Calculated properties

When Ir in place of one Al atom in the top plane of the Al/Ir-terminated IrAl(110) surface is calculated with rev-vdW-DF2, the Δz of Ir from the topmost clean-surface atoms (positive outward) is -0.04 angstrom, the distance of Ir from the ideal lattice position is 0.04 angstrom, the distance from the Ir atom to its nearest Ir neighbor is 2.66 angstrom, the shortest Ir–Al distance is 2.88 angstrom, the net charge on iridium (Bader partitioning) is -0.33 e and the largest atomic displacement in the host lattice is 0.14 angstrom.